DFT results

crystal & case & functional & remark & result \\
\hline
the reaction CHC* + O* → C2* + OH* on Rh(100) & - & harmonic transition-state theory on r2SCAN+rVV10//rev-vdW-DF2 & the same calculation in rev-vdW-DF2 missed its lab check on barriers & log10 k$_{fwd}$ (s⁻¹ per site, unit coverages) at 200 °C -0.1; log10 k$_{fwd}$ (s⁻¹ per site, unit coverages) at 300 °C 2.1; log10 k$_{fwd}$ (s⁻¹ per site, unit coverages) at 400 °C 3.6; 300 °C reverse rate constant per site at unit coverages, log10(k/s⁻¹) 8.7 \\
reaction SiH3N(CH3)2* → N(CH3)2* + SiH3* on Si-terminated tetragonal MoSi2(112) precovered with 4.0 N(CH3)2 per nm² & surface cell area 1.24 nm² & harmonic transition-state theory on rev-vdW-DF2 & this method missed its lab check on clean surfaces' barriers; the surface itself rearranges; DFT didn't follow the whole path; may be too fast, as any rise to the separated fragments isn't counted & log10(k$_f$/s⁻¹) at 200 °C -7.8; log10(k$_f$/s⁻¹) at 300 °C -4.7; log10(k$_f$/s⁻¹) at 400 °C -2.6; log10 γ (reaction probability per gas-phase collision with the surface, no blocking by the layer, 300 °C) -18.1 \\
reaction Ni(tmeda)Cl2* + Al* → Ni(tmeda)Cl* + AlCl* on Al/Ni-terminated NiAl(110) precovered with 12.2 Al per nm² & 1.64 nm² cell, tmeda: tetramethylethylenediamine & harmonic transition-state theory on r2SCAN+rVV10//rev-vdW-DF2 & the same calculation in rev-vdW-DF2 missed its lab check on clean surfaces' barriers; an adsorbed state may be short-lived; it may split as it lands; the surface itself rearranges; may be too fast, as any rise to the separated fragments isn't counted & log10 k$_{fwd}$ (s⁻¹ per site, unit coverages) at 200 °C 6.6; log10 k$_{fwd}$ (s⁻¹ per site, unit coverages) at 300 °C 7.6; log10 k$_{fwd}$ (s⁻¹ per site, unit coverages) at 400 °C 8.3 \\
the reaction (CH3)2NNH2* → CH3N(CH2)NH2* + H* on Ru(0001) precovered with 9.8 CO per nm² & 1.02 nm² cell & harmonic transition-state theory on rev-vdW-DF2 & this method missed its lab check on clean surfaces' barriers; the layer rearranges into a higher form than its reference, and a lower one may exist; may be too fast, as any rise to the separated fragments isn't counted & log10(k$_f$/s⁻¹) at 200 °C 7.6; log10(k$_f$/s⁻¹) at 300 °C 8.5; log10(k$_f$/s⁻¹) at 400 °C 9.2 \\
surface reaction (CH₃)₂NNH₂(ads) → N(CH₃)₂(ads) + NH₂(ads) on CO-covered Ir(111) (7.8 CO per nm²) & slab area 1.03 × 10⁻¹⁴ cm² per cell & harmonic transition-state theory on r2SCAN+rVV10//rev-vdW-DF2 & the same calculation in rev-vdW-DF2 missed its lab check on clean surfaces' barriers; the layer rearranges into a higher form than its reference, and a lower one may exist; may be too fast, as any rise to the separated fragments isn't counted & log10(k$_f$/s⁻¹) at 200 °C 6.6; log10(k$_f$/s⁻¹) at 300 °C 7.9; log10(k$_f$/s⁻¹) at 400 °C 8.8 \\
CH$_2$NH$_2$(ads) → CH$_2$(ads) + NH$_2$(ads) on mixed-terminated (Al/Ru) RuAl(110) & - & harmonic transition-state theory on optB88-vdW//rev-vdW-DF2 & the same calculation in rev-vdW-DF2 missed its lab check on barriers; further bonds break past the saddle & log10(k$_f$/s⁻¹) at 200 °C 4.6; log10(k$_f$/s⁻¹) at 300 °C 6.1; log10(k$_f$/s⁻¹) at 400 °C 7.2; 300 °C reverse rate constant per site at unit coverages, log10(k/s⁻¹) 3.0 \\
reaction CH3* → CH2* + H* on Si-terminated tetragonal WSi2(112) precovered with 4.8 CH3 per nm² & surface cell area 1.24 nm² & harmonic transition-state theory on RPBE//rev-vdW-DF2 & the surface itself rearranges & log10(k$_f$/s⁻¹) at 200 °C 7.3; log10(k$_f$/s⁻¹) at 300 °C 8.2; log10(k$_f$/s⁻¹) at 400 °C 8.9; 300 °C reverse rate constant per site at unit coverages, log10(k/s⁻¹) 6.1 \\
reaction Mo(acac)3* → Mo(CH$_3$C(O)CC(CH$_3$)O)(acac)2* + H* on Mo(110) precovered with 9.1 O per nm² & 1.75 nm² cell, acac: acetylacetonate & harmonic transition-state theory on RPBE//rev-vdW-DF2 & the barrier may be too high, as the path starts above the reactants' lowest state; may be too fast, as any rise to the separated fragments isn't counted; the reactant is unbound in this method, so this means little & log10(k$_f$/s⁻¹) at 200 °C 5.4; log10(k$_f$/s⁻¹) at 300 °C 6.8; log10(k$_f$/s⁻¹) at 400 °C 7.8 \\
surface reaction SiH$_3$N(CH$_3$)$_2$(ads) → SiH$_2$N(CH$_3$)$_2$(ads) + H(ads) on Ni/Si-terminated NiSi(111) initially covered with 6.9 Cl adatoms per nm² & surface cell area 1.16 nm² & harmonic transition-state theory on r2SCAN+rVV10//rev-vdW-DF2 & the same calculation in rev-vdW-DF2 missed its lab check on clean surfaces' barriers; the surface itself rearranges; the layer rearranges into a higher form than its reference, and a lower one may exist; may be too fast, as any rise to the separated fragments isn't counted & log10(k$_f$/s⁻¹) at 200 °C 4.4; log10(k$_f$/s⁻¹) at 300 °C 5.6; log10(k$_f$/s⁻¹) at 400 °C 6.5; log10 γ (reaction probability per gas-phase collision with the surface, no blocking by the layer, 300 °C) -5.4 \\
decomposition of adsorbed SiCl$_3$F to adsorbed SiCl$_3$ and adsorbed F on silicon-terminated HfSi(210) (indexed with b < c < a) & - & harmonic transition-state theory on optB88-vdW//rev-vdW-DF2 & the same calculation in rev-vdW-DF2 missed its lab check on barriers; the path may rise further; only an estimate, as no saddle converged; further bonds break past the saddle & log10(k$_f$/s⁻¹) at 200 °C 11.0; log10(k$_f$/s⁻¹) at 300 °C 11.2; log10(k$_f$/s⁻¹) at 400 °C 11.3; 300 °C reverse rate constant per site at unit coverages, log10(k/s⁻¹) -5.0; log10 of the probability of reaction per surface impingement from the gas at 300 °C -0.1 \\
scission of surface-bound CH$_3$N(CH)CH into surface-bound CH$_3$NCH and CH on Pt(111) & - & harmonic transition-state theory on rev-vdW-DF2 & this method missed its lab check on barriers & log10(k$_f$/s⁻¹) at 200 °C 2.9; log10(k$_f$/s⁻¹) at 300 °C 4.9; log10(k$_f$/s⁻¹) at 400 °C 6.3; 300 °C reverse rate constant per site at unit coverages, log10(k/s⁻¹) 0.1 \\
TaCl$_5$(ads) → TaCl$_4$(ads) + Cl(ads) on Al-terminated Al$_3$Ta(110), CH$_3$CH(CH$_2$)CH$_3$-precovered at 3.6 nm⁻² & surface cell area 1.4 nm² & harmonic transition-state theory on rev-vdW-DF2 & this method missed its lab check on clean surfaces' barriers; the layer rearranges into a higher form than its reference, and a lower one may exist; may be too fast, as any rise to the separated fragments isn't counted & log10(k$_f$/s⁻¹) at 200 °C 9.2; log10(k$_f$/s⁻¹) at 300 °C 9.8; log10(k$_f$/s⁻¹) at 400 °C 10.2; log10 γ (reaction probability per gas-phase collision with the surface, no blocking by the layer, 300 °C) -5.1 \\
reaction Co(EtCp)2* → Co(EtCp)* + (EtCp)* on Si-terminated CoSi2(111) precovered with 16.1 Si per nm² & surface cell area 1.49 nm² & harmonic transition-state theory on rev-vdW-DF2 & this method missed its lab check on clean surfaces' barriers; DFT didn't follow the whole path; may be too fast, as any rise to the separated fragments isn't counted & log10(k$_f$/s⁻¹) at 200 °C -4.8; log10(k$_f$/s⁻¹) at 300 °C -1.5; log10(k$_f$/s⁻¹) at 400 °C 0.9; log10 of the probability of reaction per surface impingement from the gas at 300 °C -6.7 \\
I transfer from adsorbed SiCl$_3$I to the Si/Ti-terminated C54-TiSi$_2$(131) surface (unit cell with a < b < c) to give SiCl$_3$* and I* & - & harmonic transition-state theory on optB88-vdW//rev-vdW-DF2 & the same calculation in rev-vdW-DF2 missed its lab check on barriers; an adsorbate has partly split; it probably has a faster way to split & log10(k$_f$/s⁻¹) at 200 °C 10.0; log10(k$_f$/s⁻¹) at 300 °C 10.4; log10(k$_f$/s⁻¹) at 400 °C 10.6 \\
CCCC(CF)O* dissociating to CCCC(C)O* + F* on Al/Cu-terminated θ-CuAl$_2$(101) & - & harmonic transition-state theory on optB88-vdW//rev-vdW-DF2 & the same calculation in rev-vdW-DF2 missed its lab check on barriers; the surface itself rearranges; the barrier may be far too high, as the top wasn't joined to the reactant; no saddle, as the path falls straight to the products & log10(k$_f$/s⁻¹) at 200 °C 5.2; log10(k$_f$/s⁻¹) at 300 °C 6.6; log10(k$_f$/s⁻¹) at 400 °C 7.6 \\
reaction SiH3Cl* → SiH3* + Cl* on Si-terminated IrSi(011) (axes b < a < c) precovered with 8.9 Cl per nm² & surface cell area 1.57 nm² & harmonic transition-state theory on rev-vdW-DF2 & this method missed its lab check on clean surfaces' barriers; the layer rearranges into a higher form than its reference, and a lower one may exist & log10(k$_f$/s⁻¹) at 200 °C -6.6; log10(k$_f$/s⁻¹) at 300 °C -3.4; log10(k$_f$/s⁻¹) at 400 °C -1.2; 300 °C reverse rate constant per site at unit coverages, log10(k/s⁻¹) -6.4; log10 γ (reaction probability per gas-phase collision with the surface, no blocking by the layer, 300 °C) -16.9 \\
reaction Cu(acac)2* → Cu(acac)* + acac* on Al/Cu-terminated η2-CuAl(001) (axes b < c < a) & acac: acetylacetonate & harmonic transition-state theory on RPBE//rev-vdW-DF2 & it probably has a faster way to split & log10(k$_f$/s⁻¹) at 200 °C 13.0; log10(k$_f$/s⁻¹) at 300 °C 13.1; log10(k$_f$/s⁻¹) at 400 °C 13.1; 300 °C reverse rate constant per site at unit coverages, log10(k/s⁻¹) 6.7; log10 of the probability of reaction per surface impingement from the gas at 300 °C 0.0 \\
bond scission in CH$_2$OH* to give CH$_2$* and OH* on ZrSi$_2$(021) with Si termination (axis convention c < a < b) & - & harmonic transition-state theory on rev-vdW-DF2 & this method missed its lab check on barriers & log10(k$_f$/s⁻¹) at 200 °C 3.3; log10(k$_f$/s⁻¹) at 300 °C 5.1; log10(k$_f$/s⁻¹) at 400 °C 6.4; 300 °C reverse rate constant per site at unit coverages, log10(k/s⁻¹) -6.7 \\
reaction Sc(Me-amd)Cp2* → Sc(Me-amd)(Cp)* + (Cp)* on Sc/Si-terminated ScSi(010) (axes c < a < b) & Me-amd: N,N'-dimethylacetamidinate & harmonic transition-state theory on r2SCAN+rVV10//rev-vdW-DF2 & the same calculation in rev-vdW-DF2 missed its lab check on barriers; an adsorbate's ring lies on the surface, and has nearly left its metal & log10(k$_f$/s⁻¹) at 200 °C 12.5; log10(k$_f$/s⁻¹) at 300 °C 12.6; log10(k$_f$/s⁻¹) at 400 °C 12.7 \\
surface reaction Mo(NH$_2$)(PF$_3$)$_4$(ads) → Mo(NH$_2$)(PF$_3$)$_3$(ads) + PF$_3$(ads) on Mo/N-terminated β-Mo$_2$N(001) & - & harmonic transition-state theory on r2SCAN+rVV10//rev-vdW-DF2 & the same calculation in rev-vdW-DF2 missed its lab check on barriers; only an estimate, as no saddle converged & log10(k$_f$/s⁻¹) at 200 °C 11.2; log10(k$_f$/s⁻¹) at 300 °C 11.5; log10(k$_f$/s⁻¹) at 400 °C 11.7; 300 °C reverse rate constant per site at unit coverages, log10(k/s⁻¹) 3.9 \\
SiH$_2$Cl$_2$(ad) → SiH$_2$Cl(ad) + Cl(ad) on Co/Si-terminated CoSi(100) precovered with CH$_2$CHCH$_2$ at 3.4 × 10¹⁴ cm⁻² & surface cell area 1.17 nm² & harmonic transition-state theory on rev-vdW-DF2 & this method missed its lab check on clean surfaces' barriers; the layer rearranges into a higher form than its reference, and a lower one may exist; an adsorbed state may be short-lived; it may split as it lands; the saddle has no imaginary mode on a rigid slab & log10(k$_f$/s⁻¹) at 200 °C 8.0; log10(k$_f$/s⁻¹) at 300 °C 8.8; log10(k$_f$/s⁻¹) at 400 °C 9.4 \\